1. ordered Li2S0.5Se0.5 (11-20) surface [R-3m], film thickness 8.3 Å: LDA ionization energy 5.5 eV
2. VTa4 (0 1 0) surface [Fmmm], film thickness 6.9 Å: PBEsol density of states within about 0.2 eV of the Fermi level 1.328 states/eV per atom
3. Co [Fm-3m], (110) surface, 7.5 Å film: PBE surface energy 2.4 J/m2; vs lab value: Co (Fm-3m): mean surface energy = 1.95 J/m² (solid at melting point)
4. Mg4S3Te [Pm]: MACE-MPA-0 (machine-learned potential) bulk modulus 47 GPa
5. Sn2SiGe3 [P3m1]: PBE density of states within about 0.4 eV of the Fermi level 0.083 states/eV per atom
6. Ti3CN2 [P-3m1]: r²SCAN density of states within about 0.4 eV of the Fermi level 0.357 states/eV per atom
7. SnSSe [P3m1]: r2SCAN+D3(BJ) (remark: doubtful: it includes the strain energy of another functional's geometry) formation energy -0.5 eV/atom
8. ordered TiBr1.5Cl2.5 [P1]: vdW-DF-cx energy of mixing from TiCl4 and TiBr4 in the P2/c structure 3.781 meV/atom
9. Sr2ZrTiO6 [I4/m]: LDA (remark: doubtful: it includes the strain energy of another functional's geometry) energy of mixing from SrTiO3 and SrZrO3 in the I4/mcm structure 8.865 meV/atom
10. ordered Mg0.25Cd0.25Zn0.5O (11-20) surface [P3m1], film thickness 6.6 Å: LDA electron affinity 4.4 eV
11. ordered CuGa0.5Al0.5O2 [P-3m1], cadmium on the gallium site (Cd(Ga)), 1 out of 4: PBEsol substitution energy 4.0 eV
12. MoFe3 [P63/mmc], (0001) surface, 4.0 Å film: PBEsol work function 5.0 eV
13. AlTi [Pmmm]: PBEsol volume 16 Å³/atom
14. MgCdS2 [R3m], (11-20) surface, 6.1 Å film: r²SCAN ionization energy 6.3 eV
15. Th3Ge2 [P4/mbm]: r²SCAN density of states within about 0.2 eV of the Fermi level 0.829 states/eV per atom
16. Au6Ag [C2/m]: EAM (force field) shear modulus (Hill average) 29.79 GPa, Young's modulus (Hill average) 84.11 GPa
17. TiNiGe [Pnma]: LDA (remark: doubtful: it includes the strain energy of another functional's geometry) formation energy -0.8 eV/atom
18. GaIn2 [I4/mmm]: r2SCAN+D3(BJ) calculated band gap 0.0 eV
19. ordered Ga0.5Al0.5Sb0.5As0.5 [R3m]: LDA volume 25 Å³/atom
20. GaZn [Fmm2]: PBE density 6.190 g/cm³, mean distance to the nearest neighbour 2.481 Å, mean distance from Zn to its 7 nearest neighbours 2.745 Å
21. RuAl2 [P-3m1]: PBEsol lattice constant a 2.862 Å, lattice constant c 6.232 Å, density 5.826 g/cm³, mean distance to the nearest neighbour 2.536 Å, shortest distance between two atoms 2.536 Å; vs lab value: RuAl2 (Fddd): density = 6.206 g/cm³ (X-ray)
22. matlockite-type SrFBr [P4/nmm], (100) surface, 6.3 Å film: rVV10 calculated band gap 3.4 eV
23. ReMo2TiS8 [Pmm2]: r2SCAN+D3(BJ) density of states within about 0.4 eV of the Fermi level 0.385 states/eV per atom
24. ordered W0.5Mo0.5SSe [Cm], 2D sheet, 2L: PBE+D3(BJ) (remark: doubtful) ionization energy 4.7 eV